amorphous In-Ga-Zn oxide (In:Ga:Zn = 3:1:1), In atom (bonded to 5 O; 3.37 Å from the defect) at an O vacancy with one H 3.9 Å away (charge -1; as H on metal; the missing O was bonded to 2 In and 1 Zn; the metals nearest to the vacant site are Ga at 1.1 Å, Zn at 1.8 Å, Zn at 2.0 Å, In at 3.3 Å and Zn at 3.4 Å) by HSE06 on r2SCAN geometries (remark: such values missed their lab check, which had only other elements; a learned potential made the glass; it may ionize in a larger cell; metals trap two of the electrons, and in HSE06 such forms are almost never as stable as charge +1) => indium-115 quadrupolar coupling C_Q 235 MHz